DFT results

Compound	Space group	Case	Method	Remark	Result
Ti4CoGeSb2	#140	NM calculation	r²SCAN	-	formation energy from the elements -0.50 eV atom⁻¹
CuZr4S8	#216	-	PBE	-	density ρ 3.99 g cm⁻³; E_compound − E_competing phases -2 meV per atom; cohesive energy (E_coh) 5.51 eV atom⁻¹; total density of states (TDOS) at EF 0.29 per eV per atom
LiMnVO5	#2	-	r²SCAN+U	-	highest magnetic moment on any atom 2.48 μ_B; saturation magnetisation μ_0M_s 0.00 T; energy of the lowest non-ferromagnetic order relative to the ferromagnetic state -32 meV per magnetic atom
LaNi4Mn3O12	#204	-	r²SCAN	the magnetic order is undecided	magnetic moment 0.40 μB/atom